We ran r2SCAN on Zn2Ga3InO8 (R-3m) and found that its static dielectric constant ε0 is 11.1.
When PtN2 (No. 205) (uniaxial strain ε = +1.5% along [001]) is calculated with PBEsol, the static dielectric constant ε0 is 20.4.
When ScGa2AlN4 (No. 10) is calculated with PBEsol (remark: doubtful: two programs disagree under PBEsol), the static dielectric constant ε0 is 46.1.
We ran r²SCAN+D3(BJ) on Sr2K3TlO4 (No. 8) and found that its static dielectric constant ε0 is 11.3.
When LiAgAl2Se4 (No. 121) (+5.4% shear deformation between [110] and [001]) is calculated with PBEsol, the static dielectric constant ε0 is 8.5.
We ran LDA on KRbAl2S4 (No. 6) and found that its static dielectric constant ε0 is 7.9.
When Mg5SSeTe3 (No. 160) is calculated with PBEsol, the static dielectric constant ε0 is 7.9.
When Na2LiInBr2Cl4 (P1) (-1.6% uniaxial strain along [100]) is calculated with PBEsol, the static dielectric constant ε0 is 6.6.
We ran PBEsol on BaSrLaTaO6 (No. 146) and found that its static dielectric constant ε0 is 34.2.
We ran PBEsol on GaAlN2 (No. 123) (uniaxial strain ε = +3% along [100]) and found that its static dielectric constant ε0 is 39.0.
We ran PBEsol on BaMgTl2Cl6 (No. 148) and found that its static dielectric constant ε0 is 11.1.
We ran PBEsol on Y2In2Se3S3 (No. 1) and found that its static dielectric constant ε0 is 20.4.
We ran r2SCAN on Zn6S2Te3Se (Cm) (remark: doubtful) and found that its static dielectric constant ε0 is 10.4.
We ran PBEsol on Mg2SiTe3Se (No. 8) and found that its static dielectric constant ε0 is 9.0.
We ran r2SCAN on CdIn2SiO6 (No. 146) and found that its static dielectric constant ε0 is 13.6.
We ran r2SCAN on CdIn2SnO6 (No. 146) (uniaxial strain ε = -1.5% along [1-100]) and found that its static dielectric constant ε0 is 12.0.